Calculated properties

crystal  symmetry  theory  result
monoclinic Sn₃Pb₃Si₄Ge₂  Cm, monoclinic  DFT (LDA)  density of states within about 0.4 eV of the Fermi level 0.052 states/eV per atom; shear modulus (Hill average) 36.63 GPa; Young's modulus (Hill average) 90.57 GPa; highest zone-centre vibration of the computed cell 381.0 cm⁻¹; Poisson's ratio (Hill average) 0.236; longitudinal speed of sound in a polycrystal 4.091 km/s
orthorhombic La₃In₂  Immm, orthorhombic  DFT-PBEsol  density of states within about 0.4 eV of the Fermi level 1.000 states/eV per atom
monoclinic KRbAuBr₃Cl  Pm, monoclinic  DFT-r2SCAN  density of states within about 0.4 eV of the Fermi level 0.320 states/eV per atom; highest zone-centre vibration of the computed cell 233.3 cm⁻¹; energy of mixing from Rb2AuBr3Cl and K2AuBr3Cl in the Amm2 structure 0.600 meV/atom
In2GaBSb2P2  Pmm2  DFT-r2SCAN  density of states within about 0.4 eV of the Fermi level 0.127 states/eV per atom; highest zone-centre vibration of the computed cell 544.3 cm⁻¹; energy of mixing from In2GaBSb4 and In2GaBP4 in the Pmm2 structure 84.61 meV/atom